Computed values

[PBE0-D3(BJ)//ωB97X-D3(BJ)] gas-phase ion-pair formation e⁻ + InCpCl2 → InCpCl⁺ (rearranged) + Cl⁻ + e⁻ (remark: not checked against measurements): thermodynamic threshold energy at 0 K = 6.90 eV